First-principles data

At the r2SCAN level, VMnIr2 in P4/mmm shows a density ρ of 14.74 g cm⁻³, a decomposition energy (negative if stable) of 16 meV/atom, a cohesive energy Ec of 6.06 eV per atom and a density of states at the Fermi level of 0.79 per eV per atom.